First-principles data

La$_{2}$Pd$_{2}$Te (P4/mbm, tetragonal) | r2SCAN+rVV10 | formation energy per atom -1.1 eV atom⁻¹
CaMg6Ga6 (Immm) | r2SCAN | atomic volume 20 Å³ per atom
Li13In3 (Fd-3m) | r2SCAN | Im ε$_{inter}$ at ħω = 3 eV 6.3 | Im ε$_{inter}$ at ħω = 5 eV 2.4
CaRh$_{4}$P$_{2}$ (P4$_{2}$/mnm, tetragonal) | r2SCAN | product of resistivity and electron mean free path along the least favourable axis 22.8 ×10⁻¹⁶ Ω m²
Cu$_{6}$AuZn$_{2}$ (C2/m, monoclinic) | r2SCAN | shortest Cu–Cu bond length 2.50 Å | NN Cu–Zn separation 2.53 Å | NN Cu–Au separation 2.64 Å
CuNiRhO$_{4}$ (Imma, orthorhombic) | r2SCAN+U | formation energy per atom -1.0 eV atom⁻¹
Ac(CN$_{2}$)Cl (P2$_{1}$/m, monoclinic) | r2SCAN | ⟨V$_{Bader}$⟩(Ac) 22.2 Å3 | ⟨V$_{Bader}$⟩(C) 5.9 Å3 | ⟨V$_{Bader}$⟩(N) 16.0 Å3 | ⟨V$_{Bader}$⟩(Cl) 26.8 Å3
Mg$_{14}$BiSb (P$\bar{6}$m2, hexagonal) | r2SCAN | DOS at E$_{F}$ 0.33 per eV per atom
La$_{2}$NiIr (P2$_{1}$/m, monoclinic) | r2SCAN | La 5d electron count per atom (filled states) 2.2 | normalized first moment of the occupied La 5d projected density of states about E$_{F}$ -2.36 eV | La 4f electron count per atom (filled states) 0.2 | normalized first moment of the occupied La 4f projected density of states about E$_{F}$ -1.83 eV | Ni 3d electron count per atom (filled states) 8.9 | normalized first moment of the occupied Ni 3d projected density of states about E$_{F}$ -1.57 eV
ScZr$_{2}$Al (P4/mmm, tetragonal) | r2SCAN | DOS at E$_{F}$ 1.01 per eV per atom
Ca$_{2}$YAu$_{2}$ (P4/mbm, tetragonal) | r2SCAN | DOS at E$_{F}$ 0.57 per eV per atom
Na$_{6}$AuF$_{12}$ (P$\bar{1}$, triclinic) | HSE06 | calculated E$_{g}$ (direct) 2.40 eV | calculated band gap with SOC 2.39 eV